Computed values

We ran WC on Ba2BiTaO6 [P4/mmm] and found that its average DOS within approximately ±0.2 eV of the Fermi level is 0.094 states/eV per atom.
When Pr3CdC [Pm-3m] (lattice fixed to that of Pr3AlC) is calculated with PBE, the average DOS within approximately ±0.2 eV of the Fermi level is 4.093 states/eV per atom, the spin polarisation in the vicinity of the Fermi level is 75.38 % and the maximum local spin moment is 1.933 μB.
We ran revTPSS on K2AuAlI6 [P4/mmm] and found that its average DOS within approximately ±0.2 eV of the Fermi level is 0.095 states/eV per atom.
When LaScGe [I4/mmm] (lattice fixed to that of LaScSb) is calculated with r²SCAN (remark: doubtful: the average over energy may be far from the value at the Fermi level itself, and can even change the other way), the average DOS within approximately ±0.2 eV of the Fermi level is 1.290 states/eV per atom.
When AlB4N4As [Cm] is calculated with rev-vdW-DF2, the average DOS within approximately ±0.2 eV of the Fermi level is 0.110 states/eV per atom.
We ran AM05 on CoCuGeSi [Pmc21] (uniaxial ε_[010] = +2.4%, ε_⊥ = 0) and found that its average DOS within approximately ±0.2 eV of the Fermi level is 0.336 states/eV per atom, its ΔE vs. the undeformed cell is 4.713 meV per atom and its longitudinal stress in uniaxial tension (+) or compression (−) is 4.834 GPa.
We ran TPSS on CoPt2Si6 [P-3m1] and found that its average DOS within approximately ±0.2 eV of the Fermi level is 0.182 states/eV per atom.
We ran rSCAN on ordered NiGe0.5Si0.5 [Pmn21] and found that its average DOS within approximately ±0.2 eV of the Fermi level is 0.292 states/eV per atom.
When fcc Al is calculated with r²SCAN, the average DOS within approximately ±0.2 eV of the Fermi level is 0.362 states/eV per atom and the average v_F is 15.39 10⁵ m/s.
When HfNb2N3 [P-3m1] (on the lattice of HfZr2N3) is calculated with PBEsol, the average DOS within approximately ±0.2 eV of the Fermi level is 0.476 states/eV per atom.
We ran PBEsol on ScCd [Pm-3m] (lattice fixed to that of ScPt) and found that its average DOS within approximately ±0.2 eV of the Fermi level is 1.161 states/eV per atom, its average v_F is 2.974 10⁵ m/s, its isotropic shear modulus μ (Hill approximation) is 50.01 GPa, its isotropic Young's modulus in the Voigt–Reuss–Hill (VRH) scheme is 136.6 GPa, its elastic stiffness c11 is 188.8 GPa and its elastic stiffness c12 is 159.2 GPa.
When W3Al [Pm-3n] is calculated with PBEsol, the average DOS within approximately ±0.2 eV of the Fermi level is 0.411 states/eV per atom, the isotropic shear modulus μ (Hill approximation) is 151.2 GPa, the isotropic Young's modulus in the Voigt–Reuss–Hill (VRH) scheme is 381.7 GPa, the elastic stiffness c11 is 538.2 GPa, the elastic stiffness c44 is 124.0 GPa and the ν (Hill average) is 0.263.
When TaWCo6 [P-6m2] ((0001) plane strained biaxially by +1.5%) is calculated with PBE, the average DOS within approximately ±0.2 eV of the Fermi level is 1.032 states/eV per atom, the ΔE vs. the undeformed cell is 8.207 meV per atom and the mean biaxial stress (tension positive) is 7.388 GPa.
When NbPtSe4 [P2/m] is calculated with PBE, the average DOS within approximately ±0.2 eV of the Fermi level is 0.618 states/eV per atom.
When WReSe4 [P-6m2] is calculated with MS2, the average DOS within approximately ±0.2 eV of the Fermi level is 0.566 states/eV per atom, the spin polarisation in the vicinity of the Fermi level is 3.17 % and the maximum local spin moment is 0.103 μB.
When B2 TiCu [Pm-3m] is calculated with LDA, the average DOS within approximately ±0.2 eV of the Fermi level is 1.838 states/eV per atom and the average v_F is 2.046 10⁵ m/s.
When δ-TiN is calculated with SCAN, the average DOS within approximately ±0.2 eV of the Fermi level is 0.406 states/eV per atom and the average v_F is 7.346 10⁵ m/s.
We ran LDA on Zr2Ta3N5 [R-3m] (at 20 GPa) and found that its average DOS within approximately ±0.2 eV of the Fermi level is 0.366 states/eV per atom.
When delta-AuSn ([0001]–[11-20] shear strain: +3%) is calculated with WC, the average DOS within approximately ±0.2 eV of the Fermi level is 0.323 states/eV per atom and the average v_F is 11.29 10⁵ m/s.
When CsCl-type LiHg [Pm-3m] is calculated with r2SCAN+D3(BJ), the average DOS within approximately ±0.2 eV of the Fermi level is 0.280 states/eV per atom, the average v_F is 12.83 10⁵ m/s, the isotropic shear modulus μ (Hill approximation) is 22.25 GPa, the isotropic Young's modulus in the Voigt–Reuss–Hill (VRH) scheme is 56.53 GPa, the elastic stiffness c11 is 56.85 GPa and the elastic stiffness c12 is 33.13 GPa.
We ran PBEsol on BaCd4La [F-43m] and found that its average DOS within approximately ±0.2 eV of the Fermi level is 0.685 states/eV per atom.
We ran r2SCAN+rVV10 on ZnO [P4/nmm] (remark: doubtful) and found that its average DOS within approximately ±0.2 eV of the Fermi level is 0.022 states/eV per atom.
When Li3Cd [Fm-3m] is calculated with PBE+D4, the average DOS within approximately ±0.2 eV of the Fermi level is 0.444 states/eV per atom, the average v_F is 8.066 10⁵ m/s, the isotropic shear modulus μ (Hill approximation) is 9.35 GPa, the isotropic Young's modulus in the Voigt–Reuss–Hill (VRH) scheme is 24.69 GPa, the elastic stiffness c11 is 26.27 GPa and the elastic stiffness c12 is 21.31 GPa.
We ran MS2 on Ga3N2Sb [P3m1] (remark: doubtful: the k-mesh, or the interpolation on it, may be too coarse) and found that its average DOS within approximately ±0.2 eV of the Fermi level is 0.182 states/eV per atom.